With r²SCAN on HSE06 geometries, we obtain for Sc substituting for Hf (Sc_Hf) in hafnia in Pca21 (charge 0, spin 1/2, about C1 symmetry, nucleus: O with 3 Hf at 2.03 to 2.21 Å, 2.59 Å from the atom with the most spin) (remark: a lower, rearranged state exists; the electron may be partly the host's own) a quadrupole coupling eQVzz/h of ¹⁷O of 1.98 MHz and a net spin on the atom (in its Voronoi cell) of 0.101 electrons. With PBEsol on HSE06 geometries, we obtain for the La-La pair (La_Zr–La_Zr) in m-zirconium dioxide (charge -1, spin 1/2, about C1 symmetry, nucleus: O with 3 Zr at 2.06 to 2.15 Å, 2.56 Å from the atom with the most spin) (remark: this charge is never the stable one; the sign means little, as η is near 1) a quadrupole coupling eQVzz/h of ¹⁷O of 1.27 MHz. With DD-PBE0 on HSE06 geometries, we obtain for the B-Si pair (B_Si–Si_Hf) in zircon-type hafnium orthosilicate (charge 0, spin 1/2, about C1 symmetry, nucleus: O with 1 Si at 1.68 Å and 1 Hf at 2.49 Å, with the most spin) (remark: a lower, rearranged state exists; the sign means little, as η is near 1) a quadrupole coupling eQVzz/h of ¹⁷O of 11.4 MHz. With r²SCAN on HSE06 geometries, we obtain for the N-S pair (N_O–S_O) in beta-gallium(III) oxide (charge 0, spin 1/2, on the O site with 3 Ga at a mean 1.91 Å and the O site with 3 Ga at a mean 1.87 Å, about C1 symmetry, nucleus: O with 3 Ga at 1.85 to 1.97 Å, 2.64 Å from the atom with the most spin) (remark: this charge is never the stable one) a quadrupole coupling eQVzz/h of ¹⁷O of 5.20 MHz and a net spin on the atom (in its Voronoi cell) of 0.068 electrons. With r²SCAN on HSE06 geometries, we obtain for the N-N pair (N_O–N_O) in B1 magnesia (charge +1, spin 1/2, about D2h symmetry, nucleus: O with 6 Mg at 2.06 to 2.15 Å, 3.35 Å from the atom with the most spin, mean of 8 alike) (remark: this charge is never the stable one) a quadrupole coupling eQVzz/h of ¹⁷O of -0.71 MHz and a net spin on the atom (in its Voronoi cell) of 0.002 electrons. With r²SCAN on HSE06 geometries, we obtain for La on Zr's site next to Y on Hf's site in HfZrO4 in Pc (polar orthorhombic phase, Hf and Zr in alternate (001) planes, charge -1, spin 1/2, about C1 symmetry, nucleus: O with 1 O at 2.08 Å, 2 Hf at 2.19 to 2.34 Å and 2 Zr at 2.21 to 2.27 Å, 2.08 Å from the atom with the most spin) (remark: this charge is never the stable one) a quadrupole coupling eQVzz/h of ¹⁷O of -5.81 MHz and a net spin on the atom (in its Voronoi cell) of 0.375 electrons. Calculations on Ir substituting for Ti (Ir_Ti) in rutile titania (charge +1, spin 1, about D2h symmetry, nucleus: O with 3 Ti at 1.94 to 1.98 Å, 4.57 Å from the atom with the most spin, mean of 8 alike) with PBEsol on HSE06 geometries (remark: the sign means little, as η is near 1) yield a quadrupole coupling eQVzz/h of ¹⁷O of 0.86 MHz. With r²SCAN on HSE06 geometries, we obtain for the N-Li pair (N_O–Li_i) in α-quartz silicon dioxide in P3221 (charge +1, spin 1/2, about C1 symmetry, nucleus: O with 2 Si at 1.60 to 1.62 Å, 2.67 Å from the atom with the most spin) a quadrupole coupling eQVzz/h of ¹⁷O of -5.02 MHz and a net spin on the atom (in its Voronoi cell) of 0.033 electrons. Calculations on the Ga-vacancy pair (Ga_Al–Vac_Al) in alpha-aluminum oxide in R-3c (charge -1, spin 1, about C1 symmetry, nucleus: O with 3 Al at 1.87 to 1.99 Å, with the most spin) with r²SCAN on HSE06 geometries yield a quadrupole coupling eQVzz/h of ¹⁷O of -11.1 MHz and a net spin on the atom (in its Voronoi cell) of 0.703 electrons. Calculations on the Al-Si pair (Al_Y–Si_Y) in cubic yttria in Ia-3 (charge 0, spin 1/2, on the Y site with 6 O at a mean 2.28 Å and the Y site with 6 O at a mean 2.28 Å, about C1 symmetry, nucleus: O with 4 Y at 2.22 to 2.30 Å, 4.18 Å from the atom with the most spin) with PBEsol on HSE06 geometries (remark: this charge is never the stable one; the sign means little, as η is near 1) yield a quadrupole coupling eQVzz/h of ¹⁷O of -0.73 MHz.